According to r2SCAN+rVV10, the etch step *Ni + *OH + HF(g) → *Ni-F + H2O(g) (HF turning OH into H2O; once the site has reacted with 1 HF) on bare NiO(100) surface (1.38 nm² supercell) (remark: no Hubbard U) has a product-state length of the new Ni-F bond of 2.05 Å.